{"compound": "amorphous As2Se3 network", "system": "reaction As-As + HF → As-F + H-As of one molecule with one As-As bond, at one 2.57 Å bond picked for a low product, with the attacked As bonded to 2 Se and 1 As, and the leaving As to 2 Se and 1 As at angles of 97° and 98° to the bond, with the molecule beside it, before it reacts", "method": "r2SCAN+rVV10", "remark": "a learned potential made the glass", "Bader charge of the attacked As [e]": 0.38, "Bader charge of the leaving As [e]": 0.35, "Bader charge of the molecule's F [e]": -0.79, "Bader charge of the transferred H [e]": 0.68}